{"compound": "monoclinic AuMnO₃", "space_group": "#11", "method": "HSE06", "remark": "not the ground state", "calculated VBM–CBM gap [eV]": 2.01}
{"compound": "marcasite FeS2", "space_group": "Pnnm", "system": "(100) surface, 6.6 Å film", "method": "rSCAN", "calculated VBM–CBM gap [eV]": 0.00}